formula  case  method  DOS near EF (about ±0.2 eV) [states/eV per atom]  DOS spin polarization near EF [%]  maximum site-projected spin moment [μ_B]
Co3Ru2  (100)-oriented slab, t_film ≈ 11 Å, surface ∥ parent {211}_cubic, outermost Ru → Fe  hybrid DFT (HSE06)  0.378  -21.59  3.315